First-principles data

RPBE gives selenium solute at the Σ5 (210)[001] coincidence-site-lattice symmetric tilt boundary in bcc molybdenum (one solute atom per 0.89 nm²) (remark: the same calculation in r2SCAN missed its lab check) a ΔE_seg for the most stable segregation site, bulk Mo substitutional reference (negative = attractive) of -1.63 eV.